DFT results

YNiO3 (space group Pnma), (100) surface, 5.5 Å film by HSE06 -> ionization energy 6.90 eV
orthorhombic BaCaCdAsBi (space group Cmc2_1), (110) slab, film 8.9 angstroms in thickness by HSE06 -> ionization energy 3.54 eV
monoclinic CaKBrI2 (space group P2_1/m), (010) slab, film 6.9 angstroms in thickness by HSE06 -> ionization energy 6.61 eV
tetragonal AgBGeO4 (space group I-4), (100) slab, film 4.9 angstroms in thickness by r2SCAN -> ionization energy 5.56 eV
monoclinic SnAg2Sc2S6 (space group C2/m), (010) slab, film 11.2 angstroms in thickness by HSE06 -> ionization energy 5.92 eV
Ca2SnS4 (space group Pbam), (100) surface, 17.6 Å film by r²SCAN+D3(BJ) -> ionization energy 5.57 eV
BaMgBiH (space group P4/nmm), (100) surface, 9.4 Å film by HSE06 -> ionization energy 3.56 eV
monoclinic Ga2In6TeSe7 (space group Cm), 2D sheet, 2-layer slab by rVV10 (remark: doubtful) -> ionization energy 5.45 eV
hexagonal RaO (space group P6_3/mmc), (11-20) slab, film 3.9 angstroms in thickness by TASK -> ionization energy 1.59 eV
Mg3SSe2 (space group Immm), (100) surface, 3.8 Å film by r2SCAN -> ionization energy 5.77 eV
tetragonal Sn2ZrHfS8 (space group I-4m2), (100) slab, film 4.2 angstroms in thickness by PBEsol -> ionization energy 5.83 eV
orthorhombic CsCNSe (space group Pnma), (010) slab, film 12.7 angstroms in thickness by EV93 -> ionization energy 4.76 eV
monoclinic AlSc6N7 (space group C2/m), (001) slab, film 13.8 angstroms in thickness by PBEsol -> ionization energy 3.63 eV
monoclinic LuO2 (space group C2/m), (010) slab, film 5.3 angstroms in thickness by TASK -> ionization energy 3.50 eV
monoclinic Bi2ZnF8 (space group C2/m), (010) slab, film 7.3 angstroms in thickness by r2SCAN -> ionization energy 7.88 eV
hexagonal ZnKP (space group P6_3/mmc), (11-20) slab, film 4.0 angstroms in thickness by HSE06 -> ionization energy 3.21 eV